{"compound": "RuWO5", "space_group": "I4mm", "system": "lattice parameters set to SnWO5 values", "method": "HSE06", "net magnetization [μB per atom]": 0.57}